First-principles data

(CH3)2NNH2(ads) → CH3N(CH2)NH2(ads) + H(ads) on the Ir(111) surface
functional: harmonic transition-state theory on rev-vdW-DF2
remark: this method missed its lab check on barriers
log10 of the rate constant of the forward reaction in s⁻¹ at 200 °C: 7.0
log10 of the rate constant of the forward reaction in s⁻¹ at 300 °C: 8.1
log10 of the rate constant of the forward reaction in s⁻¹ at 400 °C: 8.9
lg(k_rev/s⁻¹) at 300 °C, site-normalised, unit coverages: 3.9
reactive sticking coefficient at 300 °C (log10): 0.0